DFT results

At the vdW-DF-cx level, ZrHg3 (Pm-3m) shows a density of states within about 0.2 eV of the Fermi level of 0.856 states/eV per atom.